{"formula": "ScGaZnO₄", "sg": "R3m", "case": "+1.5% equibiaxial strain in (0001)", "xc": "DFT-HSE06", "theoretical smallest direct gap [eV]": 4.246}
{"formula": "V5Cu", "sg": "Cmmm", "xc": "PET-OMAD-S (machine-learned potential)", "volume [Å³/atom]": 12.7}
{"formula": "Ge2Si", "sg": "P3m1", "case": "-2.25% biaxial strain in the (0001) plane", "xc": "HSEsol", "theoretical band gap [eV]": 0.81}
{"formula": "Ag2In2S3Se", "sg": "C2", "xc": "PET-MAD-S 1.6 (machine-learned potential)", "volume [Å³/atom]": 25.4}
{"formula": "MgHgZnS₃", "sg": "Imm2", "xc": "r²SCAN+D3(BJ)-ATM", "electron effective mass [m_e]": 0.19}
{"formula": "Mg3ZrAu4", "sg": "Im-3m", "xc": "DFT-PBEsol", "lowest optical phonon at the zone centre (negative if imaginary) [cm⁻¹]": 16.36}
{"formula": "NbMoAl", "sg": "Imma", "xc": "DFT-r2SCAN", "volume [Å³/atom]": 16.4}
{"formula": "Rb2K2BeAs2", "sg": "R-3m", "xc": "HISS", "volume [Å³/atom]": 36.7}
{"formula": "Sr2IrCuN2", "sg": "Pmmm", "case": "on the lattice of Ca2IrCuN2", "xc": "DFT-r2SCAN", "mean distance to the nearest neighbour [Å]": 2.073, "mean distance from the Sr site to its 4 nearest neighbours [Å]": 2.543}
{"formula": "BaNi₃Ag₂", "sg": "P6/mmm", "case": "in the unit cell of BaPt₃Ag₂", "xc": "TM", "magnetic moment [μB/atom]": 0.12}
{"formula": "LaPdSi", "sg": "P-6m2", "case": "-1.2% strain applied along the [1-100] axis", "xc": "AM05", "density of states within about 0.2 eV of the Fermi level [states/eV per atom]": 0.781, "mean Fermi velocity [10⁵ m/s]": 3.675, "energy relative to the unstrained cell [meV/atom]": 0.761, "uniaxial stress, positive in tension [GPa]": -0.951}
{"formula": "Mg₂ZrPt₃", "sg": "P4/mmm", "xc": "DFT-HSE06", "remark": "doubtful", "density of states within about 0.2 eV of the Fermi level [states/eV per atom]": 0.372}